Calculated properties

1. carbon-depositing step COH* → OH* + C* on aluminum-terminated Al$_{3}$Ta(110): optB88-vdW//rev-vdW-DF2 (remark: not checked against measurements) ΔE$_{rxn}$ (species adsorbed separately) -1.38 eV
2. bixbyite diindium trioxide, Pb dopant on an In site (PbIn), charge +1, on the In site with 6 O at 2.13 to 2.23 Å, atom: In with 6 O at 2.11 to 2.26 Å, 3.4 Å from the defect: PBEsol ΔSCF on r²SCAN geometries (remark: such values missed their lab check, which had only other elements) In 3d binding energy shift with respect to the corresponding site in the pristine bulk 0.39 eV, ΔE$_{B}$(In 3d) relative to the perfect-crystal In site average 0.41 eV